DFT-r2SCAN predicts that CaAlCrO4 (space group Pnma, No. 62) has a bulk elastic modulus of 201 GPa. DFT-r2SCAN predicts that Lu5Pd2Cu (space group I4/mcm) has a formation energy per atom of -0.5 eV per atom.